Calculated properties

Formula, Case, Method, Remark, Result
hydrogen-terminated Ge(001)-2×1 surface, "reaction Si3H8(g) + H* → SiH3* + Si2H6(g) (exchange with a surface group; the two bonds swap partners) at a surface Sn atom next to Ge, surface supercell of 2.56 nm²", r²SCAN+rVV10, not checked against measurements, "adsorption energy of the reactant before it reacts (negative values mean binding) -0.43 eV; E(separated products) − E(separated reactants) -0.41 eV; reaction energy to the adsorbed product state, referenced to the separated reactants, before desorption -0.70 eV; energy needed to release the adsorbed product into the gas phase 0.29 eV"
H-terminated Si(111), "reaction GeH3SiH3(g) + H* → GeH3* + SiH4(g) (exchange with a surface group; the molecule's Ge atom gives one of its own H atoms to the leaving group, and takes the surface's) at a surface Si atom, simulation cell of area 1.15 nm²", HSE06-D3(BJ)//r²SCAN+rVV10 with a CCSD(T) cluster correction, not checked against measurements, ΔE_ads of the pre-reaction complex (negative when bound) -0.31 eV; net energy change from isolated reactants to isolated products -0.42 eV; ΔE_rxn from separated reactants to products still adsorbed on the surface -0.63 eV; energy change on desorption of the product molecule (adsorbed → gas) 0.21 eV
bare TiN(100), "reaction CCTBA → CO* + C11H10Co2O5* (dissociative adsorption), 1.16 nm² cell", RPBE//r²SCAN+rVV10, not checked against measurements; a bond of the adsorbed molecule has already changed, adsorption energy of the reactant before it reacts (negative values mean binding) 0.54 eV
(101) surface of α-cristobalite SiO2 with 4.9 Q³ silanols per nm², "reaction O-SiCl3* + H2O2 → O-SiCl2(OOH)* + HCl (co-reactant's ligand exchange; following O-H* + SiCl4 → O-SiCl3* + HCl; the grafted Si is bonded to one O of the surface), simulation cell of area 1.63 nm²", r²SCAN+rVV10, not checked against measurements, "ΔE_ads of the pre-reaction complex (negative when bound) -0.71 eV; net energy change from isolated reactants to isolated products -0.10 eV; reaction energy at the best site found, after byproduct desorption and relative to the separated reactants -0.37 eV; ΔE_rxn from separated reactants to products still adsorbed on the surface -0.58 eV; energy change on desorption of the product molecule (adsorbed → gas) 0.48 eV"